{"compound": "cleavage of fluorine from surface-bound Al(CH3)F2, with Al(CH3)F and F both staying adsorbed, on Al3Ta(110) terminated by aluminum", "method": "rev-vdW-DF2", "remark": "this method puts whole depositions too far uphill", "reaction energy (each species adsorbed separately) [eV]": 0.73}
{"compound": "clean TiN(100) surface", "system": "reaction [C6H13S]* + MoO2Cl2 → Cl* + [C6H13S]MoO2Cl at a full inhibitor layer of hexanethiol (bound by HexSH → C6H13S* + ½ H2; 5.6 per nm²), less one molecule per cell,, A = 1.78 nm² per cell", "method": "rev-vdW-DF2//r2SCAN+rVV10", "remark": "not checked against measurements; its electronic state is in doubt", "reaction energy (from the separated reactants to the adsorbed products) [eV]": -0.58}